Calculated properties

We ran rev-vdW-DF2//r2SCAN+rVV10 on the reaction Si(OH)(OtBu)3 → C12H27O4Si* + H* (by O-H scission; Si(OH)(OtBu)3 = tris(tert-butoxy)(hydroxy)silane) at a full inhibitor layer of butanethiol (bound by BuSH → C4H9S* + ½ H2; 5.7 per nm²), less one molecule per cell, on bare Ru(0001) (1.57 nm² cell) (remark: not checked against measurements; a structure isn't fully relaxed; a surface atom is drawn up, over an unknown barrier; from a constrained structure, not a true saddle; the inhibitors move aside, over an unknown barrier) and found that its E_TS relative to the separated reactants is 5.85 eV, its E_TS − E_IS, with the adsorbed state as initial state (IS) is 6.51 eV and its increase in TS energy caused by the inhibitor, relative to the uninhibited surface, each at its best site is 6.71 eV. We ran transition-state theory on optB88-vdW//r2SCAN+rVV10 on trimethylgallium adsorbed on a full inhibitor layer of (dimethylamino)trimethylsilane (bound by SiMe3(NMe2) + H* → SiC3H9* + C2H7N; 2.8 per nm²) on a-SiO2 (4.1 OH/nm²) (1.45 nm² periodic slab, gas held at 10 Pa) (remark: not checked against measurements; one patch of a glass that a learned potential made; the slab has a lower form; with estimated vibrations) and found that its log10 θ_eq of the intact molecule at 250 °C, neglecting reactions is -6.2. When bis(ethylcyclopentadienyl)ruthenium adsorbed on amorphous HfO2 with 6.7 F per nm² (1.19 nm² cell) is calculated with optB88-vdW//r2SCAN+rVV10 (remark: not checked against measurements; crowded by its periodic images; one patch of a glass that a learned potential made; the slab has a lower form), the molecular E_ads, negative for exothermic adsorption is -1.48 eV. We ran transition-state theory on rev-vdW-DF2//r2SCAN+rVV10 on MoO2Cl2 adsorbed on a full inhibitor layer of methanesulfonic acid (bound by MeSO3H → CH3SO3* + ½ H2; 5.6 per nm²) on clean TiN(100) (1.78 nm² periodic slab, gas held at 10 Pa) (remark: not checked against measurements; its electronic state is in doubt; with estimated vibrations) and found that its log10 θ_eq of the intact molecule at 400 °C, neglecting reactions is -10.7. When the reaction Ru(EtCp)2 → C14H17Ru* + H* (by C-H scission; Ru(EtCp)2 = bis(ethylcyclopentadienyl)ruthenium) at a full inhibitor layer of (dimethylamino)dimethyl(octyl)silane (bound by SiMe2(nOct)(NMe2) → SiC12H28N* + ½ H2; 1.3 per nm²), less one molecule per cell, on bare Cu(111) (1.48 nm² cell, gas at 10 Pa) is calculated with transition-state theory on rev-vdW-DF2//r2SCAN+rVV10 (remark: not checked against measurements; with estimated vibrations), the Arrhenius activation energy at 250 °C, relative to the adsorbed state is 1.41 eV, the log k (base 10, k in s⁻¹) for the surface reaction from the adsorbed state at 250 °C is 0.3, the common logarithm of the rate coefficient for the reverse process (per second) at 250 °C is 3.2 and the log10 of the fraction of impinging molecules that react at 250 °C is -7.5. We ran transition-state theory on r2SCAN+rVV10 on the reaction [C6H5N]H* + HfCp(NMe2)3 → [C6H5N]Hf(C5H5)(NMe2)2* + HNMe2 (HfCp(NMe2)3 = (cyclopentadienyl)tris(dimethylamido)hafnium) at a full inhibitor layer of aniline (bound by aniline → C6H6N* + ½ H2; 2.7 per nm²) on clean tungsten (110) surface (1.48 nm² periodic slab, gas held at 10 Pa) (remark: not checked against measurements; with estimated vibrations) and found that its log10 of the first-order pre-exponential factor for reaction of the adsorbed species in s⁻¹ at 250 °C is 8.2 and its log k (base 10, k in s⁻¹) for the surface reaction from the adsorbed state at 250 °C is -6.5.